{"compound": "Sn2SeI2", "space_group": "R-3m, No. 166", "method": "r2SCAN+rVV10 shifted to the HSE06 gap", "refractive index at 589 nm (across c)": 4.62, "refractive index at 589 nm (along c)": 4.04}
{"compound": "CoSn2F11", "space_group": "Ibam, No. 72", "method": "r2SCAN+U", "distance to the next valence band of its spin [eV]": 0.00}
{"compound": "Hf4AlSnN2", "space_group": "P-6m2", "method": "r2SCAN", "field gradient Vzz (Al) [×10²¹ V/m²]": -4.50, "field gradient's asymmetry (Al)": 0.00, "quadrupole coupling size (Al) [MHz]": 15.9, "highest NQR line (Al) [MHz]": 4.78, "field gradient Vzz (Sn) [×10²¹ V/m²]": -24.0, "field gradient's asymmetry (Sn)": 0.00}
{"compound": "Ta3W4Mo2", "space_group": "P-3m1", "method": "r2SCAN", "width of hyperbolic range [eV]": 0.00, "mean interband ε2 from 800 to 2500 nm": 37}
{"compound": "Rh2IrZn", "space_group": "P4/mmm", "system": "193Ir Mössbauer spectrum", "method": "r2SCAN", "isomer shift against Ir metal (Ir) [mm/s]": 0.48}
{"compound": "Rb2CuHgBr6", "space_group": "P2_1/c, No. 14", "method": "r2SCAN+U+rVV10", "formation energy [eV per atom]": -1.10}
{"compound": "Zr2Cr3Si", "space_group": "Cmcm, No. 63", "method": "r2SCAN", "volume [Å³ per atom]": 16.4}
{"compound": "BiThNSe2", "space_group": "P4/nmm, No. 129", "method": "HSE06", "theoretical least direct gap [eV]": 1.02, "theoretical band gap with spin-orbit coupling [eV]": 0.15, "theoretical least direct gap with spin-orbit coupling [eV]": 0.39}
{"compound": "Tl3MoF6", "space_group": "R-3m, No. 166", "method": "r2SCAN+U", "electron mass (in the ab plane) [m_e]": 0.38, "electron mass (along c) [m_e]": 0.57}
{"compound": "cesium metaphosphate (CsPO3)", "space_group": "P2_1/c, No. 14", "method": "r2SCAN", "energy above hull [meV/atom]": 0.0, "cohesive energy [eV/atom]": 4.97, "density [g/cm³]": 3.77}
{"compound": "Ca2Au2InGa3", "space_group": "Cm, No. 8", "method": "r2SCAN", "wavelength (dip in reflectance) [nm]": 700, "reflectance (dip in reflectance) [%]": 55}
{"compound": "BiMgIO6", "space_group": "P312, No. 149", "method": "r2SCAN", "electrons per atom (filled shells, O 2p)": 5.1, "band centre from the valence band top (filled shells, O 2p) [eV]": -2.90}
{"compound": "Au2AgSb", "space_group": "Pmc21", "method": "r2SCAN", "plasma frequency [eV]": 6.06, "rms Fermi velocity [×10⁵ m/s]": 9.23, "resistivity times mean free path [×10⁻¹⁶ Ω m²]": 13.2, "lowest plasma frequency [eV]": 5.93, "highest plasma frequency [eV]": 6.21, "resistivity times mean free path along best axis [×10⁻¹⁶ Ω m²]": 12.8}
{"compound": "Na3Sr2NpS6", "space_group": "C2/m, No. 12", "method": "r2SCAN+rVV10", "net magnetic moment [μB per atom]": 0.00}
{"compound": "Ba2AgSb", "space_group": "Amm2, No. 38", "method": "r2SCAN+rVV10", "permittivity at 633 nm (ε1)": 4.8, "permittivity at 633 nm (ε2)": 7.2}
{"compound": "Rh8AuB5", "space_group": "C2/m, No. 12", "method": "r2SCAN", "unscreened plasma energy of free electrons [eV]": 4.61, "least unscreened plasma energy over polarisations [eV]": 3.95, "lowest plasmon [eV]": 19.47, "plasmonic quality −ε1/ε2 at 633 nm": 0.23, "sunlight absorbed by an opaque piece [%]": 40, "daylight through a 10 nm film [%]": 31}